YAG (Y3Al5O12) in Ia-3d, interstitial W | HSE06 | shortest W–O bond length, q = +6: 1.79 Å | shortest W–O bond length, q = +5: 1.84 Å | shortest W–O bond length, q = +4: 1.89 Å | shortest W–O bond length, q = +3: 2.00 Å | shortest W–O bond length, q = +2: 1.99 Å | shortest W–O bond length, q = 0: 2.15 Å
ZnInGaO4 in R3m, Al on Ga's site | r2SCAN | shortest Al–O bond length, q = 0: 1.84 Å | Al displacement from the ideal lattice site, charge state 0: 0.01 Å
Al(CH3CH(CH2)CH3)2(Me-amd) adsorbed on Al-terminated RuAl(100), Me-amd: N,N'-dimethylacetamidinate | r²SCAN+rVV10//rev-vdW-DF2 (remark: the same calculation in rev-vdW-DF2 missed its lab check) | adsorption energy E_ads (negative = bound): -1.94 eV | formation energy relative to Al(s), CH4(g), NH3(g) and H2(g): 7.71 eV
hydroxylated monoclinic HfO2 (-111) facet with 2.3 terminal OH and 2.3 μ-OH groups per nm², surface O atom (bonded to Hf, and to Hf of the adsorbate; level with the adsorbate-free surface's top heavy atom) beside the adsorbed product of the step O-H* + O-Hf(OMe)3* → (O)2Hf(OMe)2* + MeOH (earlier: Hf(OMe)4 monomer binds at O-H and loses OMe as MeOH), adsorption density 0.76 nm⁻² | r²SCAN ΔSCF on r²SCAN+rVV10 geometries (remark: its lab check passed, but had no case like this; the product may have lower forms) | O 1s XPS binding energy referred to the vacuum level of the surface before adsorption and calibrated to a single measured peak: 534.54 eV | O 1s BE shift from the substrate signal: -0.67 eV | initial-state part of BE(O 1s) − BE(substrate O 1s): -0.78 eV | final-state component of the O 1s CLS (referenced to the substrate line): 0.11 eV
amorphous SiO2 surface at a coverage of 4.1 Si-CH3 groups per nm², C atom (in C4H8O; bonded to H, O and C, and to C of the surface) of reacted butanal (turned into C5H11O (with CH3 from the slab, on Si)), adsorption density 0.69 nm⁻² | r²SCAN on r²SCAN+rVV10 geometries (remark: one small patch, and a learned potential made the glass; other products may be lower) | C Bader charge (ground state): 0.48 e | Bader charge of C with the core hole (hole charge included): -0.56 e | gain in QTAIM electron population of the adsorbate due to the core hole (exaggerates the charge transfer): 0.63
hydrogenated amorphous silicon carbon nitride (SiCN:H) with 39 at.% H (model composition Si36N22C28H54), one H2 molecule, bottleneck of one supercell, Si12C5N7 ring, centered 1.75 Å from the nearest atom of the pristine host, shortest guest–host distance 1.87 Å for H···H | r²SCAN+rVV10 (remark: the glass is a bond-switching model) | diffusion jump length λ: 6.4 Å | largest shift in position of a glass atom from before to after the hop: 0.1 Å | diffusion barrier of that individual hop from its less stable site, with coarser settings: 0.73 eV | activation energy for that single hop out of the deeper well (coarser computational settings): 0.77 eV
interstitial O in a non-crystalline In-Ga-Zn mixed oxide (In:Ga:Zn = 10:1:1 by moles of metal), at a site where it rests at charge 0 as a peroxide ion, with O bonded to In at 2.24 Å, Ga at 2.26 Å, In at 2.27 Å, and O bonded to In at 2.14 Å, In at 2.29 Å | HSE06 (remark: a learned potential made the glass; not checked against measurements, and a related check on crystals missed; a single hole may be bound too weakly; one site in one model) | (0/-1) CTL below the CBM: 0.15 eV | (-1/-2) CTL below the CBM: 0.81 eV | (0/-1) CTL above the VBM: 1.89 eV | (-1/-2) CTL above the VBM: 1.22 eV
rhodium aluminide (RhAl) in Pm-3m, cubic, freestanding 1.05-nm-thick (110)-oriented thin film, slab of 5 atomic layers, ordered F adlayer (8 atoms/nm²) on the top surface | RPBE on rescaled r²SCAN geometries | density of states at the Fermi energy per conductor atom: 0.377 states/(eV atom)
vacuum-separated Hf0.5Zr0.5O2 (001) slab containing 6 cation planes and constructed from the non-centrosymmetric orthorhombic structure (space group Pca2_1), [001] polar axis, layer-by-layer Hf/Zr ordering, O → 2 F exchange on both faces (2 per face per 26 Å²), faces assigned by as-cut polarity | r²SCAN on r²SCAN+rVV10 geometries (remark: not checked against measurements; the film left that phase as it relaxed, and what it became depends on the search; rough, as the bare film leaves this phase) | surface reaction energy for HF on the bare film, per O swapped for 2 F with H2O eliminated (negative if downhill): -2.641 eV
bare anatase TiO2(101), ordered monolayer of the sulfonic acid C4H10O3S (R-SO3H → RSO3* + H*, R = butyl, H* on a surface anion), 5.17 molecules per nm², 2 per cell | BEEF-vdW on rev-vdW-DF2 geometries (remark: not checked against measurements) | energy change per molecule on reaction of the gas with the uncoated surface (negative if energy is released): -1.16 eV
aqueous reaction H15FSi10 (SMILES F[Si]12[SiH2][SiH]3[SiH2][SiH]([SiH2][SiH]([SiH2]3)[SiH2]1)[SiH2]2) + H2O → H17FOSi10 (SMILES O[Si]1(F)[SiH2][SiH]2[SiH2][SiH]([SiH3])[SiH2][SiH]([SiH2]2)[SiH2]1), undissociated species, c = 1 mol/L, pure H2O as implicit solvent only | ωB97M-V/C-PCM//B3LYP-D4 (remark: checked against only a few measurements) | ΔG of reaction (25 °C): -61.3 kJ mol⁻¹
a bilayer of α-In2Se3 (fourfold side down) in AbBcA BcCaB stacking, sites lettered from the bottom, anions in capitals | optB86b-vdW (remark: not checked against measurements; rough, as the gap is nearly or fully closed; a layer's own planes slip at some shifts, so it may keep its form only by symmetry) | valence-band maximum (VBM) vs. vacuum above the slab: -6.441 eV | energy of the conduction band bottom with the top-side vacuum level set to zero: -6.467 eV